Relaxed structures from a DFT study of a Si vacancy near the interface of Si2N2O on Si(001)

They can include metastable forms and reference structures, such as a clean host or a free molecule. Learned potentials proposed many of the starting structures, and made any amorphous part.

A periodic cell (H8N50O25Si160, charge -4), relaxed in r2SCAN:
243
Lattice="11.5491 0 0 0 11.5491 0 -0.0578 0.2343 28.0609" pbc="T T T"
O 7.332 7.506 0.104
N 11.318 0.246 0.167
N 3.484 3.334 0.344
Si 6.558 11.504 0.718
Si 9.487 3.929 0.754
Si 1.369 0.341 0.921
Si 5.873 7.645 0.903
Si 1.341 7.777 0.924
Si 9.69 0.115 1.003
Si 5.075 3.679 0.98
Si 10.465 7.823 1.023
Si 2.076 4.028 1.163
Si 5.769 1.79 2.149
Si 9.611 5.886 2.106
Si 5.923 9.669 2.117
Si 1.874 9.819 2.064
Si 5.574 5.713 2.211
Si 9.507 2.082 2.271
Si 9.728 9.694 2.28
Si 1.654 2.099 2.437
Si 1.9 5.997 2.385
Si 3.875 9.776 3.405
Si 3.773 1.974 3.539
Si 7.625 5.841 3.47
Si 7.597 2.014 3.612
Si 11.454 5.815 3.635
Si 7.752 9.65 3.592
Si 3.804 5.958 3.725
Si 0.065 9.766 3.651
Si 11.339 2.063 3.767
Si 3.786 0.072 4.926
Si 7.663 0.06 4.947
Si 3.772 3.927 4.948
Si 7.637 3.971 4.938
Si 7.652 7.735 4.955
Si 11.501 7.794 4.981
Si 3.834 7.926 4.975
Si 11.476 0.099 5.052
Si 11.443 3.976 5.086
Si 5.72 0.095 6.301
Si 5.706 3.985 6.3
Si 1.887 7.82 6.342
Si 1.881 0.098 6.356
Si 9.541 0.072 6.383
Si 1.865 3.956 6.364
Si 9.513 3.976 6.39
Si 5.742 7.841 6.354
Si 9.566 7.793 6.357
Si 5.732 2.048 7.647
Si 1.865 2.027 7.712
Si 9.552 2.028 7.715
Si 1.83 5.893 7.721
Si 5.703 5.89 7.697
Si 1.833 9.73 7.734
Si 5.738 9.761 7.722
Si 9.549 5.886 7.755
Si 9.531 9.71 7.754
Si 3.815 2.049 9.027
Si 7.626 2.011 9.062
Si 11.482 2.02 9.083
Si 3.765 5.853 9.055
Si 7.621 5.883 9.106
Si 3.79 9.745 9.061
Si 11.463 9.746 9.134
Si 7.624 9.766 9.143
Si 11.453 5.946 9.155
Si 3.817 0.153 10.409
Si 7.649 3.922 10.447
Si 11.504 3.954 10.442
Si 3.722 7.785 10.375
Si 11.422 0.131 10.504
Si 7.734 0.158 10.511
Si 3.788 3.928 10.453
Si 7.602 7.804 10.468
Si 11.323 7.879 10.593
Si 5.628 7.732 11.722
Si 5.737 0.115 11.78
Si 1.889 0.169 11.752
Si 1.866 3.928 11.847
Si 5.718 3.878 11.816
Si 9.593 3.922 11.809
Si 1.83 7.832 11.762
Si 9.591 11.449 12.003
Si 9.337 8.002 12.07
Si 5.775 9.662 13.01
Si 5.731 5.813 13.13
Si 1.878 5.906 13.135
Si 9.531 5.891 13.088
Si 1.883 9.789 13.054
Si 9.673 1.964 13.15
Si 1.883 2.008 13.276
Si 5.737 1.992 13.268
Si 7.973 9.384 13.806
Si 11.358 9.91 14.088
Si 3.82 9.704 14.332
Si 11.458 6.043 14.422
Si 7.774 1.871 14.52
Si 7.665 5.718 14.502
Si 3.827 5.81 14.509
Si 3.802 1.984 14.707
Si 11.511 2.04 14.703
Si 7.84 11.179 15.38
Si 7.634 7.764 15.62
Si -0.015 8.131 15.585
Si 3.781 7.814 15.715
Si 0.006 4.2 15.84
Si 7.832 3.821 15.909
Si 3.866 11.438 15.907
Si 11.503 11.45 15.891
Si 3.806 4.003 16.076
Si 5.98 10.642 16.766
Si 9.573 8.213 16.859
Si 1.832 7.887 17.039
Si 5.698 8.149 16.999
Si 9.437 11.084 17.108
Si 5.899 3.655 17.197
Si 1.863 11.114 17.223
Si 9.752 4.404 17.322
Si 1.804 4.645 17.31
O 9.253 0.981 17.946
N 1.696 6.307 18.018
N 1.925 9.459 17.976
N 9.117 9.581 18.043
N 6.076 2.169 18.249
H 10.106 3.355 18.309
Si 9.786 6.587 18.428
O 5.365 7.259 18.41
O 1.526 3.514 18.506
Si 6.206 0.458 18.634
N 1.966 0.663 18.599
N 6.308 4.671 18.618
N 8.285 7.15 19.094
Si 8.859 1.438 19.434
Si 1.759 2.202 19.409
Si 5.524 5.974 19.4
Si 6.637 3.237 19.481
Si 8.325 8.849 19.451
N 4.892 11.186 19.518
N 11.039 7.065 19.631
Si 3.358 0.343 19.671
Si 1.129 6.562 19.655
Si 1.691 9.463 19.668
N 7.514 0.458 19.846
N 8.241 2.992 19.938
H 7.957 6.67 19.925
O 6.842 9.371 19.949
N 3.399 2.043 19.982
N 4.125 5.142 20.001
O 0.122 9.676 20.061
N 2.126 7.914 20.333
O 10.139 1.166 20.401
N 2.579 10.63 20.6
Si 4.132 3.418 20.661
Si 10.87 8.41 20.709
Si 5.518 10.011 20.706
O 5.725 3.119 20.843
N 1.343 5.324 20.778
O 6.279 6.468 20.827
N 0.822 2.488 20.931
N 9.252 8.802 20.932
Si 3.003 5.479 21.233
N 4.74 8.592 21.425
Si 7.487 0.338 21.557
Si 10.854 2.061 21.556
Si 8.435 3.258 21.642
O 10.047 3.487 21.753
Si 1.343 3.909 21.775
Si 3.086 8.131 21.796
N 3.06 3.885 21.869
N 6.008 11.151 21.956
H 7.71 4.44 22.088
Si 5.918 7.451 22.094
O -0.016 8.184 22.185
Si 2.435 10.782 22.269
N 8.698 10.982 22.325
N 8.033 1.773 22.463
N 3.06 6.585 22.515
Si 8.693 9.298 22.463
N 7.188 8.459 22.745
O 1.081 11.431 22.818
O 3.609 11.722 22.775
N 2.592 9.259 22.977
Si 5.144 0.328 23.219
N 10.748 1.418 23.183
Si 9.127 0.722 23.389
N 5.159 2.042 23.379
H 6.034 2.547 23.419
N 0.799 4.272 23.43
N 5.382 6.392 23.467
Si 11.099 8.08 23.743
H 6.849 8.732 23.668
Si 0.804 1.086 23.874
O 7.938 6.043 23.877
N 10.521 6.508 23.945
N 9.741 9.143 23.904
N 2.186 2.132 23.952
Si 3.772 5.978 23.992
Si 3.861 2.602 24.306
N 3.486 4.316 24.442
Si 11.314 5.11 24.427
Si 6.517 5.977 24.627
Si 2.198 9.359 24.635
Si 1.876 3.684 24.674
Si 9.203 5.947 24.837
N 0.88 8.218 24.841
N 5.439 11.367 24.816
H 1.776 10.695 24.931
N 8.525 11.584 24.891
N 9.871 4.362 25.022
H 5.283 10.414 25.117
O 6.513 4.491 25.265
Si 9.209 10.053 25.272
O 0.549 0.713 25.432
N 3.21 6.796 25.409
O 3.454 9.304 25.732
O 6.435 7.145 25.765
N 0.676 5.535 25.87
Si 1.512 6.989 25.884
N 4.111 2.06 25.967
Si 5.424 0.98 26.086
N 6.864 1.97 26.128
O 8.077 9.203 26.089
O 8.904 6.699 26.246
N 9.795 1.758 26.305
N 1.613 3.238 26.334
O 10.417 10.502 26.27
Si 8.259 0.996 26.367
Si 10.974 0.494 26.549
Si 9.755 3.449 26.462
Si 6.864 3.627 26.629
Si 7.694 7.728 26.618
Si 3.545 7.956 26.663
Si 2.926 2.431 27.155
Si 0.795 4.424 27.278
N 8.364 3.899 27.369
N 1.983 7.684 27.394
O 5.473 11.675 27.473
O 5.769 4.194 27.625
N 10.777 4.004 27.703
O 4.715 8.032 27.732
H 9.979 8.217 27.677
O 2.379 1.013 27.788
N 8.153 0.298 27.984

A periodic cell (H8N50O25Si160, charge -4), relaxed in r2SCAN:
243
Lattice="11.5491 0 0 0 11.5491 0 -0.0578 0.2343 28.0609" pbc="T T T"
O 7.345 7.489 0.101
N 11.328 0.234 0.171
N 3.494 3.328 0.354
Si 6.533 11.489 0.701
Si 9.493 3.911 0.755
Si 1.387 0.323 0.916
Si 5.095 3.694 0.942
Si 5.883 7.636 0.892
Si 1.361 7.766 0.935
Si 9.701 0.096 1.01
Si 10.476 7.805 1.018
Si 2.075 4.012 1.168
Si 5.82 1.813 2.126
Si 9.623 5.868 2.113
Si 5.962 9.651 2.128
Si 1.898 9.806 2.07
Si 5.583 5.702 2.2
Si 9.531 2.059 2.279
Si 9.761 9.676 2.283
Si 1.67 2.073 2.44
Si 1.921 5.976 2.389
Si 3.896 9.765 3.419
Si 3.807 1.908 3.523
Si 7.638 5.831 3.473
Si 7.629 1.978 3.623
Si 11.476 5.795 3.639
Si 7.788 9.623 3.606
Si 3.828 5.945 3.718
Si 0.092 9.752 3.661
Si 11.364 2.022 3.784
Si 3.784 0.041 4.945
Si 3.824 3.889 4.891
Si 7.679 3.942 4.914
Si 7.714 7.71 4.959
Si -0.009 7.778 4.985
Si 3.837 7.908 4.962
Si 7.731 11.579 4.968
Si 11.514 0.066 5.084
Si 11.476 3.948 5.069
Si 1.924 3.892 6.307
Si 5.744 3.944 6.265
Si 5.772 7.831 6.312
Si 5.754 11.598 6.269
Si 9.545 3.936 6.37
Si 9.614 7.841 6.381
Si 1.915 7.891 6.374
Si 1.904 11.501 6.414
Si 9.594 11.492 6.437
Si 5.758 2.007 7.618
Si 1.912 5.856 7.614
Si 5.737 5.86 7.645
Si 1.89 1.966 7.658
Si 9.609 1.969 7.673
Si 9.62 5.868 7.692
Si 5.757 9.736 7.713
Si 9.897 9.656 7.933
Si 1.538 9.674 7.95
Si 3.73 9.719 8.945
Si 3.829 2.014 8.99
Si 7.67 2.001 9.008
Si 3.809 5.843 9.007
Si 0.015 5.916 9.04
Si 7.668 5.862 9.021
Si 7.744 9.729 8.981
Si 11.528 1.933 9.06
Si 0.016 8.106 9.992
Si -0.004 11.362 10.124
Si 3.807 0.101 10.349
Si -0.005 3.923 10.336
Si 3.801 7.794 10.316
Si 7.678 7.805 10.346
Si 7.691 0.098 10.39
Si 3.808 3.914 10.396
Si 7.672 3.914 10.391
Si 9.735 7.761 11.504
Si 9.714 0.116 11.622
Si 1.819 0.174 11.623
Si 1.808 7.793 11.565
Si 5.728 0.128 11.727
Si 9.632 3.913 11.737
Si 5.723 7.739 11.663
Si 1.874 3.919 11.79
Si 5.735 3.893 11.765
Si 9.638 9.666 12.864
Si 1.901 9.757 12.874
Si 1.914 5.931 13.04
Si 9.583 5.918 12.98
Si 5.699 9.684 12.959
Si 9.665 1.969 13.116
Si 5.746 5.835 13.087
Si 1.891 1.986 13.203
Si 5.724 2.012 13.222
Si 7.691 9.552 14.153
Si 0.004 9.837 14.222
Si 11.492 6.007 14.336
Si 3.755 9.709 14.291
Si 7.694 5.79 14.422
Si 7.749 1.95 14.486
Si 3.832 5.815 14.466
Si -0.028 2.052 14.64
Si 3.782 2.005 14.67
Si -0.019 8.014 15.625
Si 7.667 11.376 15.557
Si 3.776 7.816 15.685
Si 7.604 7.759 15.692
Si 0.005 4.205 15.807
Si 7.815 3.903 15.867
Si 3.796 11.458 15.871
Si 11.441 11.502 15.899
Si 3.819 4.023 16.06
Si 9.56 8.234 16.876
Si 5.849 10.703 16.856
Si 1.852 7.879 17.045
Si 5.652 8.182 17.025
Si 9.372 11.128 17.132
Si 5.898 3.682 17.195
Si 1.827 11.12 17.221
Si 9.74 4.433 17.282
Si 1.802 4.65 17.288
O 9.293 1.014 17.995
N 1.692 6.313 18.016
N 1.906 9.46 17.971
N 9.103 9.602 18.048
N 6.084 2.199 18.263
H 10.066 3.383 18.276
Si 9.769 6.593 18.428
O 5.325 7.282 18.425
O 1.497 3.525 18.486
N 1.934 0.672 18.592
N 6.311 4.7 18.621
Si 6.159 0.496 18.693
N 8.268 7.161 19.094
Si 1.73 2.219 19.397
Si 5.508 5.989 19.403
Si 8.848 1.463 19.469
Si 6.637 3.27 19.49
Si 8.306 8.86 19.457
N 11.023 7.057 19.632
N 4.86 11.224 19.601
Si 3.317 0.354 19.69
Si 1.117 6.563 19.654
Si 1.662 9.464 19.665
N 7.5 0.48 19.868
H 7.941 6.681 19.925
O 6.823 9.39 19.947
N 3.369 2.061 19.965
N 8.236 3.018 19.967
N 4.112 5.151 19.996
O 0.088 9.668 20.043
N 2.111 7.92 20.333
O 10.117 1.179 20.445
N 2.523 10.64 20.599
Si 4.117 3.426 20.651
Si 10.849 8.404 20.709
Si 5.512 10.024 20.737
O 5.708 3.132 20.841
N 1.336 5.33 20.779
O 6.265 6.484 20.828
N 0.804 2.503 20.93
N 9.233 8.801 20.936
Si 2.996 5.486 21.234
N 4.728 8.605 21.437
Si 7.492 0.344 21.581
Si 10.844 2.079 21.584
Si 8.424 3.268 21.674
O 10.036 3.504 21.787
Si 1.338 3.915 21.777
Si 3.073 8.138 21.798
N 3.055 3.891 21.869
N 6.025 11.145 21.987
H 7.687 4.442 22.121
Si 5.908 7.46 22.101
O -0.028 8.186 22.183
Si 2.416 10.786 22.27
N 8.71 10.987 22.336
N 8.03 1.778 22.489
N 3.055 6.591 22.515
Si 8.688 9.302 22.473
N 7.176 8.475 22.749
O 3.608 11.727 22.734
O 1.071 11.437 22.837
N 2.578 9.265 22.98
Si 5.131 0.331 23.22
N 10.746 1.431 23.208
Si 9.129 0.725 23.411
N 5.155 2.043 23.38
H 6.034 2.541 23.427
N 0.801 4.27 23.432
N 5.38 6.393 23.466
Si 11.095 8.074 23.743
H 6.819 8.774 23.657
Si 0.804 1.095 23.891
O 7.943 6.057 23.864
N 10.523 6.5 23.941
N 9.736 9.135 23.909
N 2.19 2.135 23.958
Si 3.771 5.983 23.992
Si 3.863 2.608 24.31
N 3.488 4.322 24.441
Si 11.313 5.104 24.43
Si 6.522 5.97 24.616
Si 2.187 9.357 24.64
Si 1.879 3.69 24.68
Si 9.203 5.94 24.829
N 0.876 8.211 24.842
N 5.407 11.364 24.816
H 1.761 10.69 24.943
N 8.516 11.574 24.904
N 9.869 4.354 25.02
H 5.234 10.414 25.119
O 6.543 4.473 25.231
Si 9.206 10.045 25.279
O 0.555 0.719 25.448
N 3.209 6.797 25.407
O 3.449 9.303 25.731
O 6.437 7.124 25.768
N 0.678 5.527 25.87
Si 1.512 6.984 25.886
N 4.115 2.07 25.97
Si 5.414 0.976 26.083
N 6.857 1.959 26.135
O 8.077 9.191 26.094
O 8.909 6.687 26.24
N 9.789 1.746 26.315
N 1.622 3.239 26.338
O 10.417 10.498 26.271
Si 8.252 0.986 26.385
Si 9.752 3.44 26.461
Si 10.976 0.488 26.558
Si 6.867 3.623 26.614
Si 7.697 7.712 26.616
Si 3.545 7.955 26.663
Si 2.931 2.43 27.161
Si 0.796 4.418 27.283
N 8.361 3.887 27.369
N 1.985 7.678 27.394
O 5.451 11.655 27.461
O 5.757 4.226 27.573
N 10.778 3.995 27.698
O 4.723 8.04 27.724
H 10.018 8.186 27.662
O 2.395 1.004 27.782
N 8.14 0.292 28.004

A periodic cell (H8N50O25Si160, charge -3, net moment 1 μB), relaxed in r2SCAN:
243
Lattice="11.5491 0 0 0 11.5491 0 -0.0578 0.2343 28.0609" pbc="T T T"
O 7.334 7.504 0.105
N 11.317 0.247 0.17
N 3.486 3.34 0.355
Si 9.487 3.929 0.747
Si 6.545 11.506 0.707
Si 1.369 0.346 0.918
Si 5.873 7.648 0.894
Si 1.346 7.78 0.922
Si 9.69 0.116 1
Si 5.079 3.692 0.971
Si 10.462 7.825 1.021
Si 2.07 4.031 1.159
Si 9.606 5.888 2.107
Si 5.93 9.668 2.119
Si 1.876 9.822 2.065
Si 5.776 1.806 2.152
Si 5.567 5.722 2.214
Si 9.506 2.081 2.273
Si 9.732 9.696 2.279
Si 1.652 2.102 2.439
Si 1.901 5.997 2.385
Si 3.874 9.779 3.411
Si 3.772 1.967 3.544
Si 7.623 5.841 3.477
Si 7.6 2.015 3.621
Si 11.453 5.809 3.634
Si 7.756 9.648 3.595
Si 3.801 5.959 3.727
Si 0.067 9.769 3.651
Si 11.338 2.066 3.771
Si 3.787 0.07 4.931
Si 7.666 0.058 4.949
Si 3.774 3.929 4.946
Si 7.639 3.97 4.942
Si 7.653 7.735 4.954
Si 11.502 7.793 4.972
Si 3.832 7.926 4.972
Si 11.477 0.099 5.053
Si 11.441 3.976 5.088
Si 5.723 0.091 6.302
Si 5.707 3.981 6.301
Si 1.884 7.821 6.34
Si 1.881 0.097 6.356
Si 9.543 0.071 6.386
Si 1.862 3.954 6.364
Si 9.513 3.974 6.394
Si 5.741 7.839 6.352
Si 9.569 7.789 6.354
Si 1.867 2.027 7.713
Si 5.736 2.045 7.65
Si 9.552 2.026 7.717
Si 1.832 5.895 7.725
Si 5.703 5.886 7.699
Si 1.833 9.728 7.737
Si 5.739 9.758 7.725
Si 9.548 5.884 7.756
Si 9.534 9.707 7.755
Si 3.816 2.045 9.027
Si 7.629 2.006 9.067
Si 11.484 2.019 9.081
Si 3.767 5.849 9.057
Si 7.621 5.88 9.105
Si 3.79 9.742 9.063
Si 11.462 9.747 9.136
Si 7.625 9.763 9.145
Si 11.449 5.944 9.16
Si 3.818 0.151 10.409
Si 7.648 3.918 10.446
Si 11.507 3.951 10.441
Si 3.722 7.78 10.374
Si 11.423 0.131 10.503
Si 7.737 0.153 10.516
Si 3.789 3.925 10.452
Si 7.6 7.803 10.468
Si 11.322 7.885 10.598
Si 5.627 7.728 11.722
Si 5.738 0.114 11.78
Si 1.89 0.168 11.752
Si 1.867 3.925 11.848
Si 5.719 3.876 11.818
Si 9.594 3.92 11.805
Si 1.831 7.828 11.764
Si 9.598 11.454 12.008
Si 9.331 7.995 12.078
Si 5.77 9.66 13.007
Si 5.731 5.81 13.133
Si 1.88 5.903 13.137
Si 9.531 5.884 13.09
Si 1.889 9.787 13.051
Si 9.675 1.967 13.152
Si 1.885 2.006 13.278
Si 5.738 1.99 13.27
Si 7.962 9.38 13.81
Si 11.367 9.904 14.086
Si 3.821 9.702 14.333
Si 11.458 6.039 14.421
Si 7.775 1.87 14.52
Si 7.666 5.711 14.503
Si 3.828 5.808 14.511
Si 3.803 1.982 14.708
Si 11.512 2.041 14.702
Si 7.841 11.179 15.38
Si 7.639 7.759 15.617
Si -0.013 8.126 15.585
Si 3.782 7.812 15.715
Si 0.007 4.2 15.842
Si 7.833 3.816 15.912
Si 3.869 11.436 15.907
Si 11.504 11.449 15.886
Si 3.807 4 16.078
Si 5.981 10.641 16.767
Si 9.576 8.21 16.86
Si 1.834 7.886 17.041
Si 5.699 8.147 16.996
Si 9.438 11.084 17.108
Si 5.899 3.652 17.201
Si 1.865 11.112 17.223
Si 9.753 4.401 17.325
Si 1.804 4.645 17.313
O 9.257 0.979 17.945
N 1.696 6.308 18.016
N 1.924 9.458 17.974
N 9.12 9.578 18.038
N 6.078 2.168 18.248
H 10.11 3.348 18.306
Si 9.788 6.585 18.43
O 5.369 7.257 18.404
O 1.524 3.513 18.504
Si 6.207 0.457 18.636
N 1.966 0.664 18.594
N 6.308 4.669 18.617
N 8.286 7.15 19.089
Si 8.861 1.437 19.435
Si 1.758 2.201 19.409
Si 5.524 5.973 19.398
Si 8.325 8.848 19.449
Si 6.638 3.236 19.482
N 4.892 11.185 19.515
N 11.039 7.065 19.629
Si 3.358 0.343 19.669
Si 1.129 6.563 19.656
Si 1.69 9.464 19.667
N 7.516 0.457 19.845
N 8.243 2.991 19.937
H 7.953 6.67 19.918
O 6.841 9.37 19.942
N 3.398 2.044 19.978
N 4.125 5.143 19.999
O 0.12 9.676 20.056
N 2.126 7.914 20.332
O 10.14 1.164 20.402
N 2.577 10.632 20.598
Si 4.132 3.417 20.659
Si 10.869 8.411 20.707
Si 5.519 10.01 20.704
O 5.725 3.118 20.842
N 1.343 5.324 20.777
O 6.28 6.469 20.824
N 0.823 2.487 20.931
N 9.25 8.803 20.93
Si 3.004 5.479 21.232
N 4.74 8.592 21.422
Si 7.487 0.339 21.557
Si 10.854 2.06 21.557
Si 8.436 3.259 21.641
O 10.049 3.487 21.754
Si 1.343 3.909 21.773
Si 3.086 8.132 21.795
N 3.061 3.885 21.869
N 6.007 11.151 21.953
H 7.711 4.441 22.086
Si 5.918 7.451 22.091
O -0.018 8.186 22.184
Si 2.435 10.784 22.267
N 8.696 10.982 22.328
N 8.033 1.774 22.463
N 3.059 6.586 22.514
Si 8.692 9.298 22.462
N 7.186 8.462 22.742
O 1.08 11.431 22.819
O 3.608 11.724 22.773
N 2.592 9.261 22.976
Si 5.143 0.328 23.216
N 10.747 1.419 23.186
Si 9.127 0.724 23.389
N 5.162 2.042 23.381
H 6.035 2.55 23.408
N 0.8 4.272 23.431
N 5.382 6.394 23.466
Si 11.098 8.081 23.741
H 6.836 8.75 23.657
Si 0.804 1.086 23.874
O 7.939 6.047 23.878
N 10.522 6.509 23.946
N 9.739 9.143 23.905
N 2.188 2.131 23.956
Si 3.771 5.981 23.99
Si 3.863 2.606 24.302
N 3.487 4.318 24.442
Si 11.313 5.111 24.426
Si 6.516 5.979 24.624
Si 2.197 9.363 24.632
Si 1.878 3.684 24.671
Si 9.204 5.949 24.836
N 0.879 8.222 24.841
N 5.435 11.367 24.815
H 1.778 10.699 24.931
N 8.524 11.585 24.895
N 9.87 4.363 25.025
H 5.271 10.416 25.116
O 6.517 4.49 25.262
Si 9.207 10.053 25.272
O 0.549 0.717 25.436
N 3.207 6.795 25.411
O 3.453 9.306 25.732
O 6.432 7.141 25.769
N 0.668 5.541 25.875
Si 1.509 6.993 25.881
N 4.112 2.068 25.969
Si 5.42 0.982 26.08
N 6.861 1.971 26.136
O 8.077 9.204 26.095
O 8.905 6.699 26.249
N 9.791 1.757 26.316
N 1.617 3.246 26.336
O 10.412 10.503 26.277
Si 8.256 0.996 26.368
Si 10.972 0.493 26.548
Si 9.754 3.449 26.461
Si 6.864 3.63 26.626
Si 7.693 7.727 26.616
Si 3.543 7.958 26.659
Si 2.929 2.439 27.154
Si 0.792 4.43 27.272
N 8.363 3.9 27.372
N 1.981 7.687 27.395
O 5.459 11.677 27.471
O 5.773 4.209 27.623
N 10.778 4.003 27.706
O 4.71 8.036 27.735
H 9.985 8.212 27.673
O 2.384 1.022 27.794
N 8.144 0.301 27.994

A periodic cell (H8N50O25Si160, charge -2), relaxed in r2SCAN:
243
Lattice="11.5491 0 0 0 11.5491 0 -0.0578 0.2343 28.0609" pbc="T T T"
O 7.335 7.5 0.106
N 11.316 0.247 0.175
N 3.49 3.347 0.368
Si 9.486 3.928 0.741
Si 6.524 11.507 0.692
Si 1.369 0.35 0.915
Si 5.874 7.65 0.882
Si 1.351 7.782 0.919
Si 9.688 0.117 0.999
Si 5.084 3.709 0.957
Si 10.46 7.825 1.016
Si 2.062 4.035 1.157
Si 9.605 5.888 2.109
Si 5.942 9.665 2.123
Si 1.878 9.823 2.066
Si 5.789 1.827 2.153
Si 5.56 5.733 2.218
Si 9.508 2.08 2.277
Si 9.739 9.696 2.277
Si 1.651 2.104 2.441
Si 1.901 5.997 2.386
Si 3.873 9.781 3.418
Si 3.775 1.951 3.548
Si 7.624 5.838 3.483
Si 7.608 2.015 3.632
Si 11.454 5.8 3.634
Si 7.765 9.644 3.601
Si 3.797 5.957 3.728
Si 0.07 9.77 3.65
Si 11.339 2.066 3.779
Si 3.793 0.065 4.94
Si 3.785 3.927 4.94
Si 7.646 3.967 4.946
Si 7.673 0.055 4.955
Si 7.659 7.732 4.954
Si 11.505 7.791 4.962
Si 3.834 7.922 4.969
Si 11.48 0.096 5.055
Si 11.443 3.974 5.092
Si 5.73 0.084 6.306
Si 5.714 3.972 6.303
Si 1.885 7.82 6.337
Si 5.746 7.834 6.349
Si 1.883 0.093 6.358
Si 9.55 0.066 6.39
Si 1.867 3.945 6.36
Si 9.518 3.968 6.399
Si 9.576 7.782 6.353
Si 1.875 2.022 7.716
Si 5.747 2.036 7.657
Si 9.556 2.019 7.723
Si 1.844 5.89 7.721
Si 5.708 5.879 7.7
Si 1.836 9.722 7.74
Si 5.748 9.751 7.729
Si 9.553 5.879 7.759
Si 9.541 9.701 7.759
Si 3.824 2.038 9.028
Si 7.638 1.993 9.078
Si 11.49 2.014 9.081
Si 3.774 5.841 9.056
Si 7.627 5.875 9.107
Si 3.795 9.735 9.064
Si 11.467 9.74 9.139
Si 7.633 9.755 9.15
Si 11.456 5.937 9.157
Si 3.828 0.145 10.409
Si 7.651 3.911 10.446
Si 11.514 3.946 10.44
Si 3.728 7.771 10.372
Si 7.749 0.139 10.529
Si 11.433 0.127 10.502
Si 3.795 3.919 10.453
Si 7.607 7.797 10.472
Si 11.328 7.877 10.598
Si 5.631 7.721 11.723
Si 5.744 0.109 11.785
Si 1.899 0.167 11.751
Si 1.872 3.921 11.85
Si 5.723 3.872 11.82
Si 9.598 3.918 11.801
Si 1.836 7.821 11.761
Si 9.621 11.456 12.022
Si 9.336 7.992 12.087
Si 5.761 9.654 13.008
Si 1.893 9.782 13.043
Si 5.732 5.806 13.136
Si 1.883 5.899 13.139
Si 9.534 5.879 13.09
Si 9.68 1.972 13.155
Si 1.889 2.004 13.279
Si 5.74 1.986 13.273
Si 7.944 9.376 13.819
Si 11.37 9.903 14.073
Si 3.816 9.7 14.335
Si 11.459 6.035 14.42
Si 7.777 1.87 14.52
Si 7.668 5.705 14.502
Si 3.829 5.804 14.513
Si 3.805 1.981 14.709
Si 11.516 2.044 14.702
Si 7.837 11.181 15.381
Si 7.639 7.753 15.618
Si -0.017 8.125 15.577
Si 3.78 7.81 15.714
Si 0.007 4.2 15.843
Si 7.834 3.814 15.915
Si 3.868 11.435 15.907
Si 11.499 11.449 15.876
Si 3.806 3.999 16.081
Si 5.979 10.643 16.769
Si 9.576 8.21 16.859
Si 1.832 7.887 17.039
Si 5.697 8.148 16.995
Si 9.435 11.085 17.108
Si 5.899 3.652 17.203
Si 1.863 11.112 17.22
Si 9.753 4.4 17.328
Si 1.802 4.647 17.314
O 9.259 0.978 17.945
N 1.691 6.312 18.013
N 1.919 9.458 17.969
N 9.12 9.578 18.033
N 6.078 2.169 18.248
H 10.112 3.345 18.306
Si 9.787 6.585 18.43
O 5.369 7.256 18.399
O 1.517 3.516 18.503
Si 6.206 0.459 18.639
N 1.962 0.665 18.588
N 6.307 4.67 18.616
N 8.283 7.152 19.083
Si 8.861 1.438 19.435
Si 1.752 2.203 19.406
Si 5.522 5.973 19.397
Si 8.322 8.85 19.447
Si 6.637 3.236 19.483
N 4.889 11.187 19.513
N 11.036 7.066 19.629
Si 3.355 0.345 19.664
Si 1.126 6.566 19.656
Si 1.685 9.466 19.665
N 7.515 0.457 19.845
N 8.242 2.992 19.937
H 7.948 6.671 19.911
O 6.837 9.372 19.934
N 3.394 2.046 19.972
N 4.122 5.144 19.997
O 0.115 9.678 20.052
N 2.122 7.917 20.33
O 10.138 1.164 20.405
N 2.571 10.636 20.593
Si 4.129 3.419 20.656
Si 10.865 8.414 20.706
Si 5.516 10.011 20.7
O 5.721 3.117 20.841
N 1.342 5.326 20.775
O 6.279 6.471 20.821
N 0.82 2.488 20.931
N 9.246 8.805 20.928
Si 3.003 5.481 21.232
N 4.737 8.594 21.419
Si 7.486 0.34 21.557
Si 10.852 2.061 21.558
Si 8.435 3.261 21.641
O 10.048 3.488 21.757
Si 1.341 3.911 21.77
Si 3.083 8.136 21.792
N 3.059 3.885 21.868
N 6.006 11.152 21.951
H 7.708 4.443 22.085
Si 5.916 7.454 22.087
O -0.022 8.19 22.183
Si 2.431 10.788 22.262
N 8.693 10.983 22.333
N 8.03 1.776 22.464
N 3.055 6.589 22.513
Si 8.688 9.299 22.462
N 7.181 8.467 22.74
O 1.077 11.433 22.82
O 3.605 11.731 22.764
N 2.591 9.266 22.973
Si 5.139 0.329 23.21
N 10.744 1.421 23.191
Si 9.123 0.727 23.391
N 5.165 2.042 23.386
H 6.036 2.555 23.389
N 0.8 4.274 23.433
N 5.379 6.397 23.465
H 6.815 8.777 23.641
Si 11.095 8.084 23.739
Si 0.802 1.087 23.874
O 7.939 6.053 23.877
N 10.521 6.51 23.946
N 9.734 9.143 23.908
N 2.188 2.131 23.961
Si 3.769 5.984 23.987
Si 3.864 2.611 24.298
N 3.487 4.322 24.441
Si 11.312 5.112 24.425
Si 6.515 5.98 24.619
Si 2.194 9.368 24.627
Si 1.88 3.684 24.667
Si 9.203 5.952 24.835
N 0.877 8.228 24.841
N 5.425 11.368 24.812
H 1.778 10.704 24.934
N 8.52 11.587 24.902
N 9.869 4.363 25.027
H 5.246 10.419 25.115
O 6.523 4.488 25.254
Si 9.203 10.052 25.273
O 0.545 0.722 25.44
N 3.203 6.795 25.413
O 3.451 9.309 25.73
O 6.427 7.135 25.775
N 0.658 5.55 25.881
Si 1.504 6.998 25.879
N 4.112 2.079 25.971
Si 5.412 0.985 26.071
N 6.854 1.971 26.147
O 8.073 9.206 26.103
N 9.784 1.755 26.332
N 1.622 3.256 26.339
O 8.905 6.699 26.25
O 10.403 10.504 26.287
Si 8.249 0.995 26.372
Si 10.969 0.492 26.549
Si 9.753 3.449 26.46
Si 6.864 3.635 26.619
Si 7.69 7.724 26.612
Si 3.541 7.961 26.653
Si 2.931 2.448 27.153
Si 0.789 4.436 27.267
N 8.361 3.9 27.376
N 1.978 7.692 27.396
O 5.439 11.676 27.466
O 5.777 4.232 27.615
N 10.778 4 27.709
O 4.704 8.044 27.737
H 9.992 8.206 27.667
O 2.389 1.032 27.802
N 8.128 0.307 28.011
